Calculated properties

Formula; Space group; Case; Method; Result
LaAu5; P6/mmm; -; r²SCAN; net moment 0.00 μB per atom
Na2AlF5; Cmcm; Ca on Na's site; the study of a defect (r2SCAN, against HSE06's band edges, with one trapped carrier's self-interaction removed); defect's formation energy in mid-gap, under the growth that favours it -1.46 eV